DFT results

DFT-PBEsol run on Ir [Fm3̄m], randomly distributed H interstitials, 5.8 per 100 lattice sites finished: crystal density = 22.4 g/cm³, relative volume difference from the pristine crystal with the same number of sites (uncertain by 0.5 percentage points or more) = 1.1 %
rev-vdW-DF2//r²SCAN+rVV10 run on HfF4(100) with one added HfF4 unit, ligand transfer F* + HCl → Cl* + HF, which hands Cl to the added Hf atom (originally bonded to 6 F), 1.52 nm² cell (remark: not checked against measurements) finished: adsorption energy E_ads prior to reaction, with negative values for exothermic adsorption = -0.50 eV, reaction energy from the separated reactants to the separated products = 0.28 eV, reaction energy before product desorption, relative to the separated reactants = -0.17 eV, E_des of the gaseous product = 0.45 eV
HSEsol run on monoclinic HfO₂, hafnium self-interstitial, in its lowest form at each charge (remark: not checked against measurements) finished: lowest eigenvalue of the elastic dipole tensor in charge state +2, with the Fermi level at the VBM (positive for lattice expansion) = 8.4 eV, elastic dipole P_mid (intermediate eigenvalue, positive for outward expansion of the crystal), charge +2, EF = VBM = 21.5 eV, largest principal value of the elastic dipole tensor in charge state +2 with the Fermi level at the VBM (positive for lattice expansion) = 25.6 eV
DD-RSH-CAM run on rhombohedral LaAlO₃, hydrogen dopant on an oxygen site finished: nearest-neighbor H-Al distance (charge state +1) = 2.01 Å, displacement of H from the lattice site in charge state +1 = 0.01 Å
rev-vdW-DF2//r²SCAN+rVV10 run on surface of amorphous InGaZnO₄, initially clean, on which O atoms at an areal density of 3.4 nm⁻² have each been replaced with 2 Cl, 1.16 nm² cell (remark: a rebuilt layer, which a real surface needn't reach; one patch of a glass that a learned potential made) finished: ΔE_vac vs. the unmodified surface (referenced to the potential deep in the slab) = 0.41 eV
scalar-relativistic r²SCAN run on two-atom system of uncharged Si and Bi in free space, lowest electronic state found, head-on collision, by centre-of-mass energy (remark: not checked against measurements; lacks spin-orbit coupling, which matters here) finished: apsis of the collision at 1 eV = 1.870 Å, apsis of the collision at 3 eV = 1.787 Å, apsis of the collision at 10 eV = 1.612 Å, apsis of the collision at 30 eV = 1.379 Å, apsis of the collision at 100 eV = 1.086 Å
PBEsol ΔSCF on r²SCAN+rVV10 geometries run on SiO₂(101) (α-cristobalite, single SiOH: 4.9 nm⁻²), C atom (in C2H6InO3; bonded to 3 H and In) of the adsorbed product of the step O-InMe2* + O3 → O-InMe(CH2-OOOH)* (earlier: InMe3 binds at O-H and loses Me as CH4), coverage 0.61 per nm² (remark: its lab check passed, but had no case like this; the product may have lower forms) finished: EB(C 1s) (adsorbate-free surface E_vac = 0, calibrated to one experimental line) = 289.50 eV
DFT (r2SCAN) run on amorphous indium gallium zinc oxide with an atomic ratio of In:Ga:Zn = 5:1:3, O atom (neighbours Zn at 1.88 Å (which has 4 O), Zn at 1.91 Å (4 O), In at 2.07 Å (5 O); 3.73 Å from the defect) at an O vacancy (charge 0; the missing O was bonded to 3 In; nearest metals In at 2.0 Å, Zn at 2.2 Å, In at 2.4 Å, In at 2.5 Å and In at 2.9 Å) (remark: not checked against measurements; a learned potential made the glass; the structure isn't a minimum in HSE06; it may ionize in a larger cell; with the core hole its sign may differ) finished: initial-state contribution to the O 1s binding energy shift from the average over O atoms in the defect-free film = -1.01 eV, initial-state chemical shift of the O 1s XPS binding energy from the same atom's defect-free value = -0.74 eV
transition-state theory on rev-vdW-DF2//r²SCAN+rVV10 run on a-Al₂O₃ with a surface OH coverage of 7.2 per nm², reaction C2H5S* → C2H4 + S* + H* at a full inhibitor layer of ethanethiol (bound by EtSH + OH* → C2H5S* + H2O; 4.5 per nm²), 1.11 nm² cell (remark: r2SCAN+rVV10 missed its lab check on layers' densities and losses; one patch of a glass that a learned potential made; the slab has a lower form; with estimated vibrations) finished: log10(r_net / s⁻¹) per site at 150 °C, competing reactions neglected = -12.8, log10(r_net / s⁻¹) per site at 250 °C, competing reactions neglected = -7.8, log10(r_net / s⁻¹) per site at 350 °C, competing reactions neglected = -4.4, log10(r_net / s⁻¹) per site at 450 °C, competing reactions neglected = -1.9
harmonic transition-state theory on RPBE//rev-vdW-DF2 run on the reaction acac* → CH3C(O)CHC(CH2)O* + H* on Si-terminated PtSi(011) (axes b < a < c), acac: acetylacetonate finished: log₁₀ of the forward rate constant kf (s⁻¹) at 200 °C = 5.5, log₁₀ of the forward rate constant kf (s⁻¹) at 300 °C = 6.6, log₁₀ of the forward rate constant kf (s⁻¹) at 400 °C = 7.4, lg(k_rev/s⁻¹) at 300 °C, site-normalised, unit coverages = 5.4
DD-PBE0 run on N occupying the oxygen site in amorphous 3:1:2 In-Ga-Zn oxide, at an O site originally bonded to In at 2.07 Å, In at 2.13 Å, In at 2.15 Å (remark: a learned potential made the glass; not checked against measurements, and a related check on crystals missed; one site in one model) finished: ΔE_rxn of O vacancy filling (½N₂ reference, charge 0 → -1, EF = EC, negative when favored) = 1.18 eV, ΔE_rxn of O vacancy filling (½N₂ reference, charge +2 → -1, EF = EC, negative when favored) = 1.56 eV
ωB97M(2)//PBE0-D3(BJ) run on gas-phase reaction Cr(acac)3 + HF → CrF(acac)2 + Hacac, acac: acetylacetonato (remark: not checked against measurements) finished: reaction enthalpy at 298 K = 89.1 kJ/mol
PBEsol ΔSCF on r²SCAN+rVV10 geometries run on clean Mo(110) surface, C atom (in C4H12NSi; bonded to 3 H and Si; C-Si 1.91 Å) of reacted SiMe3(NMe2) (split into C4H12NSi (on Mo) and CH3 (on Mo)), coverage 0.89 per nm² (remark: its lab check passed, but had no case like this; other products may be lower) finished: C 1s BE (vs. EF, one-point calibration to experiment) = 284.05 eV
rev-vdW-DF2 run on atomic Mo adsorbed on Mo/N-terminated β-Mo2N(001) finished: shortest Mo(adsorbate)–Mo(surface) bond length = 2.54 Å
ωB97M-V//ωB97X-D3(BJ) run on [Co(NO)]⁻ → NO + Co⁻ (gas phase) (remark: not checked against measurements; the double hybrid and the other functionals disagree; spin-contaminated) finished: fragmentation energy at 0 K = 1.58 eV
r²SCAN + Boltzmann transport with a constant relaxation time run on TiRhSi [Pnma], r2SCAN structure, axes b < a < c (remark: this method missed its lab check on Hall coefficients for a constant mean free path; a component's sign depends on the scattering that is assumed) finished: ordinary RH (B ∥ a, B → 0, 295 K) = 0.458 ×10⁻¹⁰ m³/C, 295 K ordinary Hall coeff. (low field, B along b, − for electrons, + for holes) = 2.99 ×10⁻¹⁰ m³/C, ordinary weak-field Hall coefficient at 295 K with the field along the c axis (negative for electron-like carriers) = 0.994 ×10⁻¹⁰ m³/C, ordinary Hall coefficient R0 in the weak-field limit at 295 K, averaged over directions (negative for electron-like carriers) = 1.48 ×10⁻¹⁰ m³/C